- CHNH* dissociation to HCN* + H* on the NiAl(110) surface exposing both Al and Ni: RPBE//rev-vdW-DF2 Ea from the adsorbed reactant 1.46 eV
- decomposition of adsorbed MoO₂(NH)Br₂ to adsorbed MoO₂Br₂ and NH over the Mo/N-terminated (001) surface of β-Mo₂N: r2SCAN+rVV10//rev-vdW-DF2 (remark: the same calculation in rev-vdW-DF2 missed its lab check) Ea from the adsorbed reactant 1.36 eV
- reaction HMe-amd* → Me-amd* + H* on Al/Co-terminated CoAl(110), HMe-amd: N,N'-dimethylacetamidine, Me-amd: N,N'-dimethylacetamidinate: r2SCAN+rVV10//rev-vdW-DF2 (remark: the same calculation in rev-vdW-DF2 missed its lab check; the slab's lower magnetic state isn't used) Ea from the adsorbed reactant 0.74 eV, transition-state level on the energy profile, with the gas-phase reactant as zero -1.44 eV
- (Cp)* → CHCHCHCHCH* step on the Rh(111) surface: r2SCAN+rVV10//rev-vdW-DF2 (remark: the same calculation in rev-vdW-DF2 missed its lab check; the slab's lower magnetic state isn't used) Ea from the adsorbed reactant 1.17 eV
- N(CH₃)₂* dissociation to CH₃NCH₂* + H* on the HfN(100) surface exposing both Hf and N: rev-vdW-DF2 (remark: this method missed its lab check; the program warned about an electronic state; the barrier may be too low, as DFT didn't follow the whole path) Ea from the adsorbed reactant 0.80 eV
- the reaction Al(N(CH3)2)Br* → AlBr* + N(CH3)2* on Al-terminated Al3Ti(110): RPBE//rev-vdW-DF2 Ea from the adsorbed reactant 0.92 eV
- SiCl₂(a) → SiCl(a) + Cl(a) on the Mo(111) facet: optB88-vdW//rev-vdW-DF2 (remark: the same calculation in rev-vdW-DF2 missed its lab check; further bonds break past the saddle) Ea from the adsorbed reactant 0.07 eV, transition-state level on the energy profile, with the gas-phase reactant as zero -3.34 eV
- CH₃N* dissociation to CH₃* + N* on Si-terminated RhSi(011), a MnP-type structure indexed with b < a < c: optB88-vdW//rev-vdW-DF2 (remark: the same calculation in rev-vdW-DF2 missed its lab check) Ea from the adsorbed reactant 2.12 eV
- reaction Ta((CH3)3CNH)(NH)* → Ta((CH3)3CNH)N* + H* on N-terminated ε-TaN(10-11): RPBE//rev-vdW-DF2 Ea from the adsorbed reactant 0.54 eV
- the reaction CH2C(O)CHC(CH)O* → CH2C(O)CHC(C)O* + H* on Ru(0001): optB88-vdW//rev-vdW-DF2 (remark: the same calculation in rev-vdW-DF2 missed its lab check) Ea from the adsorbed reactant 0.50 eV
- CH₃CH₂CH₂CH₂* dissociation to CH₃CH₂CH₂CH* + H* on the RhAl(110) surface exposing both Al and Rh: r2SCAN+rVV10//rev-vdW-DF2 (remark: the same calculation in rev-vdW-DF2 missed its lab check) Ea from the adsorbed reactant 0.68 eV
- SiCl₂CH₃* -> SiClCH₃* + Cl* on δ-Ni₂Si(100) with Ni termination, in the b < a < c setting: r2SCAN+rVV10//rev-vdW-DF2 (remark: the same calculation in rev-vdW-DF2 missed its lab check) Ea from the adsorbed reactant 0.24 eV
- the reaction TaCp(CO)4* → Ta(cyclo[CCHCHCHCH])(CO)4* + H* on Si-terminated TaSi2(10-12): r2SCAN+rVV10//rev-vdW-DF2 (remark: the same calculation in rev-vdW-DF2 missed its lab check; the surface itself rearranges) Ea from the adsorbed reactant 1.07 eV, transition-state level on the energy profile, with the gas-phase reactant as zero -0.32 eV
- *TaHI₄ → *TaI₄ + *H on Al₃Ta(110) (Al-terminated): RPBE//rev-vdW-DF2 Ea from the adsorbed reactant 0.53 eV
- *CH₂NH₂ → *CH₂NH + *H on RuAl(100) (Al-terminated): rev-vdW-DF2 (remark: this method missed its lab check) Ea from the adsorbed reactant 1.03 eV
- Ti(CH₃)Cl₃* → Ti(CH₂)Cl₃* + H* on the Si-terminated C54-TiSi₂(111) surface: rev-vdW-DF2 (remark: this method missed its lab check) Ea from the adsorbed reactant 0.97 eV, transition-state level on the energy profile, with the gas-phase reactant as zero -0.13 eV